According to PET-MAD-S 1.6 (machine-learned potential), Ti3Ta2Al11 in P4mm has an enthalpy of formation of -0.38 eV atom⁻¹. According to RPBE, PbHfO3 in Pm-3m (on the lattice of PbTiO3) (remark: without LO-TO splitting) has a highest optical phonon frequency at Γ of 722 cm-1. At the DFT-PBEsol level, MgCd in Pm-3m (remark: doubtful) shows an average Fermi velocity of 12.45 10⁵ m/s. According to DFT-PBE, Ge5Sn3 in P3m1 has a volume of 28.4 Å^3/atom.